clean m-HfO2(-111), O atom (bonded to C and Si, and to Hf of the surface) of intact adsorbed SiMe3(OMe), coverage 0.76 × 10¹⁴ cm⁻² by r²SCAN ΔSCF on r²SCAN+rVV10 geometries (remark: not checked against measurements) → core-level O 1s binding-energy shift (relative to O bonded to C and Si in gaseous SiMe3(OMe)) 0.70 eV, initial-state part of the O 1s shift (relative to O bonded to C and Si in gaseous SiMe3(OMe)) 2.12 eV, final-state (screening) part of the O 1s shift (relative to O bonded to C and Si in gaseous SiMe3(OMe)) -1.42 eV